First-principles data

formula  symmetry  case  method  remark  result
Si₃AsTe₆  P2₁/m  -  r2SCAN+rVV10  -  formation energy 0.08 eV per atom
Mg₂BaS₃  Immm  (103) slab  r2SCAN+rVV10  -  surface energy 0.75 J/m²
TiCd₃₁O₁₆Te₁₆  C2  -  r2SCAN meta-GGA  the magnetic order is undecided  largest atomic moment 0.54 μB; magnetisation 0.01 T; size of the spin polarisation at Fermi level 1 %; lead of parallel spins over the best other order 0.0 meV per magnetic atom
Zn₈Ag₁₆GeSi₇Se₃₂  I-4  -  r2SCANh  -  calculated band gap 1.90 eV
Sr₄Al₂O₈  P2₁/c  (001) slab  r2SCAN meta-GGA  -  ionization potential 3.87 eV
Ti₃Li₅O₈  C2  -  r2SCAN meta-GGA  -  formation energy -2.86 eV per atom
Li₁₂Na₃CsSi₄O₁₆  I4/m  -  r2SCAN meta-GGA  -  density 2.88 g/cm³; energy above competing phases -1 meV/atom; cohesive energy 4.92 eV/atom
Y2PSe  I41/amd  -  r2SCAN meta-GGA  -  net magnetic moment 0.00 μB per atom
PtRb₂C₂  P-3m1  (11-20) slab  r2SCAN meta-GGA  -  surface energy 0.37 J/m²
Al₂MgGeN₄  I-42m  (103) slab  r2SCAN meta-GGA  -  surface energy 2.61 J/m²
Cd₃Ta(H₂PO₃)₈·4H₂O  P1  -  r2SCAN+rVV10  -  density 3.20 g/cm³; energy above competing phases 87 meV/atom; cohesive energy 4.19 eV/atom
Ti4TaIr  C2/m  (010) surface  RPBE  -  adsorption energy of H by RPBE -0.892 eV